Computed values

| Crystal | Space group | Functional | Remark | net magnetization [Bohr magnetons per atom] |
|---|---|---|---|---|
| FeF3 | R3 | r2SCAN+U | - | 0.0 |
| AlOCl | Pmmn | HSE06+D3 | - | 0.0 |
| AlMgLiF6 | P312 | r²SCAN | - | 0.0 |
| NaKO | Fddd | HSE06 | - | 0.0 |
| VCaLiO4 | P1 | r²SCAN | - | 0.0 |
| MnCoNd2O6 | P21/m | r2SCAN+U | 4f moments left out | 0.6 |
| Cd2CaGe2 | I4/mmm | r²SCAN | - | 0.0 |
| Ti7N8 | Fm-3m | GGA-PBE | - | 0.0 |
| ReTa | Fd-3m | r²SCAN | - | 0.0 |
| Si2Te3 | C2/m | r2SCAN+rVV10 | - | 0.0 |
| BiPbO2Cl | I4mm | r2SCAN+rVV10 | - | 0.0 |
| GaMgSbTe | P3m1 | r2SCAN+rVV10 | - | 0.0 |